Within LAK with a full core hole on r2SCAN geometries, the mean spectrum of 8 random O atoms in InGaZnO<sub>4</sub> (amorphous, quench rate = 3 K/ps) (sample 6, generated by quenching, no defect introduced, smeared by 1 eV, energy axis anchored to the peak position measured for ZnO) (remark: not checked against measurements; a learned potential made the glass) is found to have an absorption cross-section at the only O K-edge peak of 0.91 Mb.